| formula | symmetry | theory | average volume per atom [Å3/atom] |
|---|---|---|---|
| CeFeSiH | No. 129 | r²SCAN | 15.5 |
| Ba<sub>3</sub>Al<sub>4</sub>Si<sub>2</sub> | No. 189 | r²SCAN | 29.2 |